Simulation summary

protolysis CrO2Cl2 + CH3CH(CH3)OH → CrO2(CH3CH(CH3)O)Cl + HCl (gas phase) by ωB97X-D3(BJ) -> Cr–Cl bond distance (reacting bond, first reactant) 2.11 Å, MBO(Cr–Cl) for the reacting bond in the first reactant 1.05, Hirshfeld charge of Cr in the first reactant 0.70 e, H–O bond length (reacting bond, second reactant) 0.96 Å, Mayer bond order of the reacting H-O bond in the second reactant 0.98